r2SCAN molecular dynamics run on H/Si(100)-(2×1) (two H per dimer, one on each atom), one impact of a neutral 25 eV Ar atom, incident along the normal, on a line that passes 0.35 Å from H 1.4 Å above the top and 0.28 Å from Si at the top, slab at 0 K (remark: not checked against measurements; a longer run might end differently; one trajectory, not a mean) finished: number of the slab's bonds left broken (between the atoms that remain, after relaxing) = 2, number of new bonds in the slab (between the atoms that remain, after relaxing) = 2